Calculations on ordered TlSe₀.₅S₀.₅ (#46) with HSE06 (remark: doubtful: it includes the strain energy of another functional's geometry) yield a ΔE_mix vs. I4/mcm TlSe and I4/mcm TlS of 3.950 meV per atom.